Computed values

Calculations on N on Se's site in Cd3BeSe4 (P-43m) with the study of a defect (r²SCAN+rVV10, against HSE06's band edges, with one trapped carrier's self-interaction removed) yield a defect's formation energy in mid-gap, under the growth that favours it of 3.03 eV.
With the study of a defect (r²SCAN, against HSE06's band edges), we obtain for substitutional Fe on the Pd site (Fe_Pd) in vysotskite (palladium sulfide) (P4₂/m) a defect's formation energy in mid-gap, under the growth that favours it of 0.31 eV.
Calculations on substitutional Tl on the B site (Tl_B) in h-boron nitride (P6₃/mmc) with the study of a defect (r²SCAN+rVV10, against HSE06's band edges) yield a defect's formation energy in mid-gap, under the growth that favours it of 7.87 eV.
Calculations on Cr on Ga's site in Ga7BN8 (Cm) with the study of a defect (r²SCAN, against HSE06's band edges) yield a defect's formation energy in mid-gap, under the growth that favours it of 1.12 eV.